Computed values

According to GGA-PBE, the (11-20) surface of CuPt-ordered InGaSb2 [R3m] (9.1 Å film) has a surface energy of 0.4 J/m^2.
At the GGA-PBEsol level, the (10-11) surface of TiO2 [P3221] (3.9 Å film) shows a surface energy of 0.5 J/m^2. In the lab, TiO2 (rutile, P42/mnm) shows a mean surface energy of 2.2 J/m² (calorimetry).
According to GGA-PBEsol, GeSiW(100) [I4mm] (4.9 Å thick film) has a surface energy of 2.4 J/m^2.
According to PET-MAD-S 1.6 (machine-learned potential), the (0001) surface of Ir3Pt [P63/mmc] (6.7 Å film) has a surface energy of 2.2 J/m^2.
According to optB86b-vdW, pyrite-type P2Si(001) [Pa-3] (5.7 Å thick film) (remark: doubtful: it includes the strain energy of another functional's geometry) has a surface energy of 0.7 J/m^2.
According to r2SCAN meta-GGA, the (100) surface of NaCuSe [P4/nmm] (6.0 Å film) has a surface energy of 0.5 J/m^2.
At the r2SCAN meta-GGA level, Cd2IP3(001) [C2/c] (14.7 Å thick film) shows a surface energy of 0.8 J/m^2.
According to GGA-PBE, WC-type NNb(11-20) (10.4 Å thick film) has a surface energy of 2.9 J/m^2.
According to GGA-PBEsol, vacancy-ordered double perovskite Cl6Cs2Sn(110) (14.6 Å thick film) has a surface energy of 0.1 J/m^2.
According to r2SCAN+SOC, Al2GaIn2P5(11-20) [R3m] (4.0 Å thick film) (remark: doubtful: it includes the strain energy of another functional's geometry) has a surface energy of 0.7 J/m^2.
According to r2SCAN meta-GGA, In2LiRu(110) [Fm-3m] (6.8 Å thick film) (remark: doubtful: it includes the strain energy of another functional's geometry) has a surface energy of 1.0 J/m^2.
At the PET-OMat-S (machine-learned potential) level, AlCu(10-10) [R-3m] (6.3 Å thick film) shows a surface energy of 1.1 J/m^2.
At the GGA-PBEsol level, the (11-20) surface of hexagonal FeTe [P63/mmc] (8.0 Å film) shows a surface energy of 0.9 J/m^2.
At the GGA-PBEsol level, the (100) surface of Hf4AuZn [C2/m] (22.7 Å film) shows a surface energy of 2.8 J/m^2.
At the r2SCAN meta-GGA level, the (001) surface of Ru3Ga4 [C2/m] (9.6 Å film) (remark: doubtful: it includes the strain energy of another functional's geometry) shows a surface energy of 1.5 J/m^2.
At the TPSS level, the (11-20) surface of In4GaP3Sb2 [R3m] (6.4 Å film) (remark: doubtful: it includes the strain energy of another functional's geometry) shows a surface energy of 0.4 J/m^2.
At the BLYP level, the (010) face of demicheleite-(I) (BiIS) (6.3 Å thick film) (remark: doubtful: it includes the strain energy of another functional's geometry) shows a surface energy of 0.3 J/m^2.
According to GGA-PBE, the (100) surface of FeCoB2 [Pmn21] (9.0 Å film) has a surface energy of 3.0 J/m^2.
According to GGA-PBEsol, LaO6Y3(11-20) [P3m1] (5.6 Å thick film) has a surface energy of 1.4 J/m^2.
At the GGA-PBEsol level, LuNiP(110) [F-43m] (10.2 Å thick film) shows a surface energy of 1.7 J/m^2.
According to PET-OMat-S (machine-learned potential), LiNiO2(100) [C2/m] (9.6 Å thick film) has a surface energy of 1.2 J/m^2.
At the DFT-LDA level, S2Sc2Se(100) [I-4m2] (7.6 Å thick film) shows a surface energy of 0.6 J/m^2.
According to MACE-MPA-0 (machine-learned potential), BrClK2(10-10) [R-3m] (5.1 Å thick film) has a surface energy of 0.3 J/m^2.
According to GGA-PBE, MgN2Si(11-20) [R3m] (4.6 Å thick film) has a surface energy of 1.3 J/m^2.